Calculated properties

MgZn7Se8 in #216, Pt on the Mg site, alloy with ordered site occupancies by DFT (r2SCAN) -> distance between Pt and its nearest neighbor Se in the 0 charge state 2.47 Å, Δr(Pt) from the lattice site, q = 0 0.22 Å, distance between Pt and its nearest neighbor Se in the -1 charge state 2.48 Å, Δr(Pt) from the lattice site, q = -1 0.15 Å, distance between Pt and its nearest neighbor Se in the -2 charge state 2.46 Å, Δr(Pt) from the lattice site, q = -2 0.78 Å